According to r²SCAN, the F_O–N_O complex in zinc monoxide (charge 0, Cs symmetry, local vibrational mode: the highest of 4, mainly a stretch of Zn-N) (remark: its lab check passed, but had no case like this) has a vibrational frequency in the harmonic approximation of 690 cm-1, a harmonic mode frequency ω (72-site supercell, Brillouin zone sampled at one point) of 688 cm-1 and a harmonic LVM frequency (defect nitrogen as ¹⁵N instead of ¹⁴N) of 670 cm-1.
At the TASK level, O-deficient site (V_O) with added N close to the a-Al2O3/a-In3GaZn2O8 interface (0.4 Å into the amorphous In3GaZn2O8 from interface 1) (remark: one site in one model; the glass itself may hold the carrier; the same calculation in HSE06 missed its lab check) shows a thermodynamic charge-state transition energy (+1/0) measured from the valence band top of amorphous In3GaZn2O8 of 0.36 eV and a thermodynamic charge-state transition energy (0/-1) measured from the valence band top of amorphous In3GaZn2O8 of 1.53 eV.